DFT results

At the PBEsol level, Cd4 Se1 Te3 [P-4m2, no. 115] shows a ρ<sub>calc</sub> of 5.794 g/cm^3, a nearest-neighbor distance averaged over all atoms of 2.753 Å, an a of 4.535 Å, a c of 12.70 Å and an average of the 4 shortest interatomic distances from the Cd site of 2.769 Å.

According to PBEsol, C1 Si2 Sn2 [R3m, no. 160] has a ρ<sub>calc</sub> of 4.812 g/cm^3, a nearest-neighbor distance averaged over all atoms of 2.276 Å, an a of 3.873 Å, a c of 48.71 Å and an average of the 4 shortest interatomic distances from the C site of 2.240 Å.

According to PBE+D3(BJ), S1 Te1 W1 [P-3m1, no. 164] has a ρ<sub>calc</sub> of 9.246 g/cm^3, a nearest-neighbor distance averaged over all atoms of 2.520 Å, an a of 3.316 Å, a c of 12.95 Å and an average of the 6 shortest interatomic distances from the W site of 2.568 Å.

At the PBE+D3(BJ) level, TiZr3S2Se6 [Pm] shows a ρ<sub>calc</sub> of 5.205 g/cm^3, a nearest-neighbor distance averaged over all atoms of 2.570 Å, an a of 6.323 Å, a lattice parameter b of 3.649 Å, a c of 11.88 Å and an angle β between the conventional lattice vectors a and c of 90.34 °.